First-principles data

| Crystal | Symmetry | Case | Theory | Calculated smallest direct gap [eV] |
|---|---|---|---|---|
| monoclinic InGa₂N₃ | Cm | - | GLLB-SC | 1.496 |
| rhombohedral yttrium orthoaluminate | R3̄ | biaxial ε∥ = +1.5%, (0001) plane | HSE06@PBE | 6.522 |